Simulation summary

Q: What does PBE give for ordered Sr0.5Ca0.5ZrO3 (P4/mmm)?
A: The enthalpy of formation is -3.20 eV atom⁻¹.